| Crystal | Case | Functional | a_iso(¹⁷O) [MHz] | Uniaxial hyperfine constant b of the oxygen-17 nucleus (A∥ = a + 2b) [MHz] | eQV_zz/h at the ¹⁷O nucleus [MHz] | Voronoi atomic spin population ρ [electrons] |
|---|---|---|---|---|---|---|
| alpha-quartz silica | boron-carbon pair (B_Si–C_O), charge 0, spin 1/2, about C1 symmetry, nucleus: O with 2 Si at 1.61 to 1.62 Å, 2.79 Å from the atom with the most spin | DD-PBE0 on HSE06 geometries | -5.77 | -2.49 | -4.82 | 0.014 |
| monoclinic hafnium oxide | ruthenium at the hafnium position (Ru_Hf), charge 0, spin 1, about C1 symmetry, nucleus: O with 3 Hf at 2.15 to 2.28 Å and 1 Ru at 2.19 Å, 2.19 Å from the atom with the most spin | DD-PBE0 on HSE06 geometries | -4.83 | -2.05 | -2.77 | 0.025 |